D022-MgAl$_{3}$ in I4/mmm by r²SCAN => density of states within about 0.2 eV of the Fermi level 0.357 states/eV per atom, mean Fermi velocity 12.81 10⁵ m/s
L10 MnAl, -2.4% biaxial strain in the (110) plane by rev-vdW-DF2 => density of states within about 0.2 eV of the Fermi level 0.571 states/eV per atom, mean Fermi velocity 4.420 10⁵ m/s, spin polarisation near the Fermi level -40.55 %, largest spin moment on one atom 2.175 μB, energy relative to the unstrained cell 10.66 meV/atom, mean in-plane stress, positive in tension -5.521 GPa [experiment: unstrained MnAl (τ, P4/mmm): ordered moment = 1.94 μB (for Mn)]
MnGa in Pm$\bar{3}$m by WC => density of states within about 0.2 eV of the Fermi level 1.028 states/eV per atom, mean Fermi velocity 3.122 10⁵ m/s, spin polarisation near the Fermi level -35.08 %, largest spin moment on one atom 2.810 μB
Sr$_{2}$Cu in I4/mcm by r²SCAN => density of states within about 0.2 eV of the Fermi level 0.791 states/eV per atom, Drude plasma energy (mean over directions) 3.595 eV, Drude plasma energy (in the basal plane) 3.537 eV, Drude plasma energy (along c) 3.709 eV, resistivity times mean free path, ρλ (mean over directions) 19.28 10⁻¹⁶ Ω m², resistivity times mean free path, ρλ (in the basal plane) 19.86 10⁻¹⁶ Ω m²
Ba2Ga3Sn in Pmm2 by N12 => density of states within about 0.2 eV of the Fermi level 0.530 states/eV per atom
MoN in P6$_{3}$/mmc by LDA (VWN) => density of states within about 0.2 eV of the Fermi level 0.388 states/eV per atom
AlB2-type CaSi$_{2}$ in P6/mmm by WC => density of states within about 0.2 eV of the Fermi level 0.507 states/eV per atom, mean Fermi velocity 6.794 10⁵ m/s
PdSnF$_{6}$ in R$\bar{3}$, +1.5% biaxial strain in the (0001) plane, other dimensions held by rSCAN => density of states within about 0.2 eV of the Fermi level 0.850 states/eV per atom
rutile OsO$_{2}$, +3.6% shear strain between [110] and [001] by PBEsol (remark: doubtful: the average over energy may be far from the value at the Fermi level itself, and can even change the other way) => density of states within about 0.2 eV of the Fermi level 0.514 states/eV per atom
NiAs-type ScTe in P63/mmc, +1% uniaxial strain along [1-100] by HSE06 => density of states within about 0.2 eV of the Fermi level 0.514 states/eV per atom, energy relative to the unstrained cell 0.484 meV/atom, uniaxial stress, positive in tension 0.709 GPa
YZrGe in P4/nmm by HSE06 => density of states within about 0.2 eV of the Fermi level 0.512 states/eV per atom, shear modulus (Hill average) 53.07 GPa, Young's modulus (Hill average) 132.6 GPa, elastic constant C11 145.8 GPa, elastic constant C12 67.96 GPa, elastic constant C13 46.47 GPa
Sc3RhIn3Si2 in P-62m by r2SCAN+D3(BJ)-ATM+SOC (remark: doubtful) => density of states within about 0.2 eV of the Fermi level 0.298 states/eV per atom
Pt$_{2}$Cu$_{3}$ in R$\bar{3}$m, +2.4% biaxial strain in the (0001) plane by r2SCAN+D3(BJ) => density of states within about 0.2 eV of the Fermi level 0.377 states/eV per atom, energy relative to the unstrained cell 16.15 meV/atom, mean in-plane stress, positive in tension 7.827 GPa
ordered Ta$_{0.5}$Nb$_{0.5}$W$_{0.5}$Mo$_{0.5}$ in I4/mmm, -1.5% biaxial strain in the (001) plane, other dimensions held by r2SCAN+SOC => density of states within about 0.2 eV of the Fermi level 0.587 states/eV per atom, energy relative to the unstrained cell 13.53 meV/atom, mean in-plane stress, positive in tension -8.966 GPa
ScRh2Si2 in I4/mmm by HSE06 => density of states within about 0.2 eV of the Fermi level 0.333 states/eV per atom
TiVSi in P4/nmm, -1% uniaxial strain along [100] by PBEsol => density of states within about 0.2 eV of the Fermi level 0.519 states/eV per atom, energy relative to the unstrained cell -0.133 meV/atom, uniaxial stress, positive in tension 0.329 GPa